First-principles data

Compound  Space group  Theory  Result
rhombohedral K$_2$AlBZrO$_6$  R3m  MACE-MPA-0 (machine-learned potential)  Hill-averaged shear modulus G$_H$ 20.88 GPa; VRH-averaged elastic modulus E 53.75 GPa; max. Γ phonon freq. (computed cell) 1073 1/cm; polycrystalline Poisson's ratio ν (Hill average) 0.287
Sn4GeCSi10  Pm  GFN1-xTB (tight binding)  Hill-averaged shear modulus G$_H$ 30.36 GPa; VRH-averaged elastic modulus E 79.38 GPa; max. Γ phonon freq. (computed cell) 741.6 1/cm; formation energy referenced to the R3m phases of Sn$_2$GeSi$_5$ and Sn$_2$CSi$_5$ -35.62 meV per atom
monoclinic InGa$_2$AlSb$_2$As$_2$  Cm  PET-OMAD-S (machine-learned potential)  Hill-averaged shear modulus G$_H$ 28.09 GPa; VRH-averaged elastic modulus E 71.57 GPa; max. Γ phonon freq. (computed cell) 345.4 1/cm; formation energy referenced to the Cm phases of InGa$_2$AlSb$_4$ and InGa$_2$AlAs$_4$ 17.02 meV per atom; polycrystalline Poisson's ratio ν (Hill average) 0.274; empirically predicted hardness H$_V$ 4.242 GPa
orthorhombic zirconium tungsten ruthenium silicide Zr$_3$WRu$_2$Si$_3$  Amm2  PET-OMAD-S (machine-learned potential)  Hill-averaged shear modulus G$_H$ 98.25 GPa; VRH-averaged elastic modulus E 250.5 GPa; polycrystalline Poisson's ratio ν (Hill average) 0.275; longitudinal acoustic velocity (polycrystalline average) 6.036 km s⁻¹; polycrystalline transverse sound velocity 3.364 km s⁻¹; Θ$_D$ (elastic) 444.3 K